HfO2 (Pca21), F on O's site next to Si on Hf's site, charge +1, at a 3-fold site of O, C1 symmetry, local vibrational mode: the 2nd highest of 3, mainly a stretch of O-Si / DFT (r2SCAN) (remark: its lab check passed, but had no case like this) / harmonic wavenumber: 924 cm-1 / harmonic wavenumber (³⁰Si in place of ²⁸Si at the defect's Si): 913 cm-1 / harmonic wavenumber (¹⁸O in place of ¹⁶O at an O 1.63 Å from the defect's Si): 903 cm-1
initially bare MgO (100) (11.4 nm⁻² O → S), reaction O(surface) + 1/2 S2(g) → S(surface) + 1/2 O2(g), 1.41 nm² cell / rev-vdW-DF2//r2SCAN+rVV10 (remark: not checked against measurements; a rebuilt layer, which a real surface needn't reach; the slab may be too thin) / mean reaction energy (from zero up to this coverage): 2.43 eV
gas-phase dissociative ionization e⁻ + Co(MeCp)H → Co(MeCp)⁺ + H + 2 e⁻ / CCSD(T)//ωB97X-D3(BJ) (remark: not checked against measurements) / thermochemical threshold energy at 0 K: 9.63 eV
Si(100)-(2×1) surface with every surface dimer terminated by one Cl per atom, etch step (*O)2(*SiCl)SiCl + Cl(g) → (*O)(*SiCl)SiCl2 + *O• (Cl• breaking the Si-O back bond, from the Si side; O inserted in two of its back bonds), 1.18 nm² cell / RPBE//r2SCAN+rVV10 (remark: r2SCAN+rVV10 missed its lab check on barriers; a lower path may exist; any barrier to the etchant's arrival is left out; its electronic state is in doubt; other bonds change too; semilocal DFT tends to lower or remove radicals' barriers; the saddle covers only a later part of the step) / activation barrier (from the start of the path): 0.24 eV
amorphous In-Zn oxide (In:Zn = 1:3), O atom (bonded to 4 Zn; 3.81 Å from the defect) at interstitial H (charge +1; as a hydroxyl; nearest metals Zn at 2.4 Å, Zn at 2.4 Å, Zn at 2.6 Å, Zn at 2.6 Å and In at 2.6 Å) / DFT (r2SCAN) (remark: such values missed their lab check; a learned potential made the glass) / quadrupole coupling C_Q of ¹⁷O: -2.08 MHz / field-gradient asymmetry η: 0.29
interstitial H near the orthorhombic HfO₂(100)/amorphous SiO₂ interface, 6.1 Å into the orthorhombic HfO2 from interface 2, bonded to 1 O at charge +1, bonded to 2 Hf at charge -1 / TASK (remark: one site in one model; a metastable level in HSE06; the H stays a proton, with its electrons on the stack's own atoms; the same calculation in HSE06 missed its lab check) / transition level above valence band of orthorhombic HfO2 (0/-1): 1.78 eV
reaction Si2H6* → 2 SiH3* on Rh(211) precovered with 1.7 hfac per nm², 1.78 nm² cell, hfac: hexafluoroacetylacetonate / harmonic transition-state theory on rev-vdW-DF2 (remark: this method missed its lab check on clean surfaces' barriers; the layer has a lower arrangement that the search missed; the layer rearranges into a higher form than its reference, and a lower one may exist; the search may have missed a lower arrangement of the layer; the path may rise further; only an estimate, as no saddle converged) / log10 of the reaction probability per collision from the gas (300 °C, if the layer doesn't block it): -2.7
amorphous phase of In-Ga-Zn-O with 3:2:1 cation stoichiometry, O atom (bonded to 2 In, 1 Ga and 1 Zn at 1.83 to 2.23 Å), defect-free, quenched sample 7 / LAK on r2SCAN geometries (remark: such values missed their lab check; a learned potential made the glass; the sign means little, as η is near 1) / quadrupole coupling C_Q of ¹⁷O: 2.19 MHz
hexagonal wurtzite Zn₀.₆₇Mg₀.₃₃O(0001) slab between the N-terminated (111) surfaces of two HfN electrodes shorted together, 8 cation planes thick, ordered alloy with zigzag chains of the rarer cation, rock-salt HfN strained to fit the film, abrupt single-domain model, at the interface that the polarization points away from / r2SCAN+rVV10 (remark: not checked against measurements; an electrode reconstructed) / areal density of contacts from the film's Mg to the electrode's Hf: 3.7 per nm² / shortest length of contacts from the film's Mg to the electrode's Hf: 2.98 Å / mean length of contacts from the film's Mg to the electrode's Hf: 2.98 Å
uncharged 180° domain wall in an SnS-type monolayer of GeSe, at +4% strain along the armchair axis with the other axis held, started between two rows, two walls per 10 cells / r2SCAN+rVV10 (remark: not checked against measurements; the wall may be at a saddle, and functionals differ widely) / wall energy (negative if stripes are preferred): 160.40 meV/Å / wall width (from the steepest gradient between rows): 4.2 Å / peak polar displacement between the walls as a share of the uniform layer's: 1.03
dimolybdenum carbide (Pbcn), point defect Clᵢ, most stable site, Cl next to 6 Mo and 3 C, host C displaced off the lattice sites, Cl taken from Cl2 gas / RPBE on rescaled r2SCAN geometries (remark: not checked against measurements; the lowest interstitial has a host atom off its site, which may take a high barrier to reach; in the undisturbed crystal it would dissolve less, bind to vacancies more strongly and perhaps move faster) / solution energy (without zero-point energy): 5.34 eV / solution energy (with zero-point energy from r2SCAN): 5.39 eV
transition state for protolytic elimination of CH₃CHCH₂ from Co(CH₂CHCH₂)(CO)₃ + CH₃CH(CH₃)OH to form Co(CH₃CH(CH₃)O)(CO)₃ in the gas phase, triplet path / ωB97X-D3(BJ) / Co-C distance (breaking bond): 2.48 Å / Co-C Mayer bond order (breaking bond): 0.50 / H-O distance (breaking bond): 1.18 Å / H-O Mayer bond order (breaking bond): 0.47 / Co-O distance (forming bond): 1.97 Å / Co-O Mayer bond order (forming bond): 0.43
rutile tin dioxide (P4₂/mnm), point defect Ru(Sn), charge +1, spin 3/2, about D2h symmetry, nucleus: O with 3 Sn at 2.06 to 2.07 Å, 4.25 Å from the atom with the most spin, mean of 8 alike / DD-PBE0 on HSE06 geometries / isotropic ¹⁷O hyperfine coupling a: -0.35 MHz / axial ¹⁷O hyperfine coupling b (A∥ = a + 2b): -0.29 MHz / quadrupole coupling eQVzz/h of ¹⁷O: 6.65 MHz / net spin on the atom (in its Voronoi cell): 0.003 electrons
the reaction SiBr2N(CH3)2* → N(CH3)2* + SiBr2* on Sc/Si-terminated ScSi(010) (axes c < a < b) / rev-vdW-DF2 (remark: not checked against measurements) / reaction energy (each species adsorbed separately): -0.62 eV
In-Zn-O in the amorphous phase (In:Zn at. ratio 1:5), O atom (bonded to 4 Zn; 3.43 Å from the defect) at an O vacancy (charge 0; the missing O was bonded to 4 Zn; nearest metals Zn at 1.7 Å, Zn at 1.8 Å, Zn at 1.9 Å, Zn at 2.1 Å and Zn at 3.2 Å) / LAK on r2SCAN geometries (remark: such values missed their lab check; a learned potential made the glass; it may ionize in a larger cell; the sign means little, as η is near 1) / quadrupole coupling C_Q of ¹⁷O: -1.56 MHz
gallium nitride, V(Ga)–Zn(Ga), charge -1, spin 3/2, about C1 symmetry, nucleus: Ga with 4 N at 1.90 to 1.97 Å, 1.9 Å from the atom with the most spin / r2SCAN on HSE06 geometries (remark: the isotropic part lacks core polarization; in a test radical the isotropic part was over 25% off the all-electron value) / isotropic ⁶⁹Ga hyperfine coupling a: -37.0 MHz / axial ⁶⁹Ga hyperfine coupling b (A∥ = a + 2b): 0.54 MHz
polar orthorhombic (Pca21) Hf₀.₅Zr₀.₅O₂ with Be on 3.12% of the cation sites and compensating vacancies on 1.56% of the O sites, (111) film at -2% biaxial strain, one quasi-random Zr16Hf15BeO63 cell, uniform polarization reversal with the polar and spacer layers swapping roles / r2SCAN+rVV10 (remark: not checked against measurements) / switching barrier: 39.5 meV per formula unit / energy of the reversed state relative to the start, with the dopants left in place: 14.2 meV per formula unit / spontaneous polarization (half the charge switched along c): 51.9 μC/cm² / spontaneous polarization (normal to the film): 31.0 μC/cm²
HfZrO4 (Pc), Sc on Hf's site next to a vacancy of O, on the O site with 2 Hf + 2 Zr neighbours at a mean 2.19 Å, net spin 1 μB at charge -2 and 0 μB at charge -3, in a metastable form at charge -3 / HISS (remark: the pair isn't bound at some charges; the host also self-traps holes; such values missed their lab check) / emission width at 0 K (hole capture at charge -3): 0.49 eV
zinc–oxygen bond breaking in Zn(OH)(H₂O)₂–OZn(OH)(H₂O)₂ on reaction with HBr in water (cluster model of an oxide of indium, gallium, zinc or tin, for example IGZO or ITO), 3 further explicit waters, etchant at 1 mol/L, its parts already together, a path on which the metal first binds the new group / r2SCAN-D4/SMD//B3LYP-D4 (remark: this method missed its lab check; the change with temperature is unreliable; the metal has fewer neighbors than in many solids, so may react far more easily than its film; the metal may hold too few waters; ωB97M-V's barriers on metals are below measured ones; forms with a further bridge, which can be much lower, were left out) / log10 of the Eyring rate per bond in s⁻¹ (80 °C, 1 mol/L of preassociated etchant): 6.3
elementary step Al(CH₃)₂Cl* → Al(CH₃)₂* + Cl* on NiAl(110) (Al/Ni termination, Ni precoverage 22.4 nm⁻²), 0.94 nm² cell / RPBE//rev-vdW-DF2 (remark: this method puts whole depositions too far uphill; the surface itself rearranges; the program warned about an electronic state; the layer rearranges into a higher form than its reference, and a lower one may exist; an adsorbed state may be short-lived; the layer rearranges into a lower form than its reference) / reaction energy (each species adsorbed separately): 0.24 eV
interfacial O-vacancy–NH complex at the orthorhombic Hf₀.₅Zr₀.₅O₂(100)/amorphous Al₂O₃ interface, 0.7 Å into the amorphous Al2O3 from interface 1 / hybrid DFT (HSE06) (remark: one site in one model) / net spin moment (charge state +1): 1 μB / largest Hirshfeld spin of one atom, on N (charge state +1): 0.70 μB
hydroxylated beta-Ga₂O₃ (010) surface with 5.8 terminal and 5.8 bridging OH groups per square nanometre, reaction O-SnCl3* + H2O → O-SnCl2(OH)* + HCl (co-reactant's ligand exchange; following O-H* + SnCl4 → O-SnCl3* + HCl; the grafted Sn is bonded to one O and two OH of the surface), 1.37 nm² cell / ωB97M-V//r2SCAN+rVV10 (remark: not checked against measurements) / adsorption energy before reaction (negative if bound): -0.87 eV / reaction energy (from the separated reactants to the separated products): 0.63 eV / reaction energy (from the separated reactants to the separated products, at the best site found): 0.33 eV
F/W(110) with 14.2 F per nm² added to the bare surface, one impact of a neutral 25 eV Ar atom, incident along the normal, aimed at a point 0.1 Å from the highest W atom, on a line that passes 1.27 Å from F 1.6 Å above the top and 1.48 Å from F 1.6 Å above the top, slab at 0 K / r2SCAN molecular dynamics (remark: not checked against measurements; one trajectory, not a mean) / kinetic energy of the reflected Ar: 2.42 eV / share of its energy that the reflected Ar keeps: 9.7 % / kinetic energy of the F ejected from the front (the lower of its 2 distinct values): 1.45 eV / kinetic energy of the F ejected from the front (the higher of its 2 distinct values): 2.79 eV / exit angle of the F ejected from the front (from the normal, the lower of its 2 distinct values): 21 degrees / exit angle of the F ejected from the front (from the normal, the higher of its 2 distinct values): 23 degrees
rhombohedral lanthanum aluminate (R3̄c), point defect Asᵢ, with the pure elements as reservoirs / r2SCAN with HSE06 band edges (remark: a lower state may be missing; not checked against measurements) / formation energy with Fermi level in mid gap: 8.67 eV / most stable charge with Fermi level in mid gap: 1 e
low quartz (silica), point defect Hg(Si), charge +1, spin 3/2, about C1 symmetry, nucleus: Si with 4 O at 1.59 to 1.67 Å, 1.67 Å from the atom with the most spin / PBEsol on HSE06 geometries (remark: a lower, rearranged state exists; the ground state is unsure; the isotropic part lacks core polarization) / isotropic ²⁹Si hyperfine coupling a: 12.8 MHz / axial ²⁹Si hyperfine coupling b (A∥ = a + 2b): -0.41 MHz
SiH₃CH₃(ads) → CH₃(ads) + SiH₃(ads) on Si-terminated MoSi₂(112) (tetragonal phase) precovered with 9.7×10¹⁴ CO per cm², 1.24 nm² cell / harmonic transition-state theory on r2SCAN+rVV10//rev-vdW-DF2 (remark: the same calculation in rev-vdW-DF2 missed its lab check on clean surfaces' barriers; the surface itself rearranges; the layer rearranges into a lower form than its reference; an adsorbed state may be short-lived; the layer has a lower arrangement that the search missed; the barrier may be too high, as the path starts above the reactants' lowest state; counts from the reactant's rearranged layer; the top may be too high, as its layer is in a higher form than the reactant's; may include a further rebuilding of the surface; only an estimate, as no saddle converged) / log10 of the forward rate constant in s⁻¹ (200 °C): -20.3 / log10 of the forward rate constant in s⁻¹ (300 °C): -14.7 / log10 of the forward rate constant in s⁻¹ (400 °C): -10.8
polar o-HfO₂ co-doped with cation-site Y (3.12%) and anion-site F (1.56%), stress-free, one quasi-random Hf31YO63F cell / r2SCAN+rVV10 / mean polar displacement of the anions from their fluorite sites: 0.285 Å
ZrSi2 (Cmcm), La migration by the vacancy mechanism, on Si's site, paired with a vacancy of Si, axes c < a < b / DFT (r2SCAN) (remark: this method missed its lab check) / activation energy of diffusion at a fixed vacancy concentration: -0.42 eV
MFM capacitor at V = 0 (film: Pca21 ZrO₂ (001), both electrodes: Mo (110)), 8 cation planes thick, bcc Mo strained to fit the film, abrupt single-domain model, polarization counted from cubic fluorite, with 1/2 O added and 1/2 H added for each outermost cation at its top interface, polarized toward the top interface / RPBE on r2SCAN+rVV10 geometries (remark: the same calculation in HSE06 missed its lab check) / electron barrier (interface that the polarization points away from): 1.24 eV / electron barrier (interface that the polarization points toward): 1.17 eV / hole barrier (interface that the polarization points away from): 2.71 eV / hole barrier (interface that the polarization points toward): 2.77 eV
a free-standing (-111) film of 6 cation layers cut from monoclinic (P21/c) Hf0.5Zr0.5O2, Hf and Zr in alternate planes, bare, doped with 1 Ba for Hf and 1 O vacancy per 44 Å² cell, dopants in the outermost cation layer / PBEsol on r2SCAN+rVV10 geometries (remark: the same calculation in r2SCAN+rVV10 missed its lab check) / segregation energy from the film's middle (negative if favorable): -2.864 eV per Ba
the reaction SiHCl3* → SiHCl2* + Cl* on Ru/Si-terminated CsCl-type RuSi(110) precovered with 12.3 O per nm², 0.97 nm² cell / harmonic transition-state theory on optB88-vdW//rev-vdW-DF2 (remark: the same calculation in rev-vdW-DF2 missed its lab check on clean surfaces' barriers; the layer has a lower arrangement that the search missed; the barrier may be too high, as the path starts above the reactants' lowest state; the surface itself rearranges; counts from the reactant's rearranged layer; the top may be too high, as its layer is in a higher form than the reactant's; the search may have missed a lower arrangement of the layer; may include a further rebuilding of the surface) / log10 of the reaction probability per collision from the gas (300 °C, if the layer doesn't block it): -25.9
cubic yttrium oxide, Mn interstitial migration, path: the lowest for long-range travel, charge +3 / DFT (r2SCAN) (remark: depends on the cell's size; a rival form or path lies close; not checked against measurements) / migration volume (positive if pressure raises the barrier): -4.1 Å³